DFT results

formula; case; theory; remark; energy separation from the monolayer WSe₂ VBM up to the (+1/0) transition level [eV]; energy separation from the monolayer WSe₂ VBM up to the (0/-1) transition level [eV]
interstitial H defect in the near-interface region of an amorphous HfO₂/monolayer WSe₂ stack; 0.3 Å into the monolayer WSe2 from interface 1, bonded to 1 O at charge +1, bonded to 1 Hf at charge -1; HISS; "one site in one model; one charge is only metastable; its depth differs with its charge; the same calculation in HSE06 missed its lab check"; 2.92; -0.10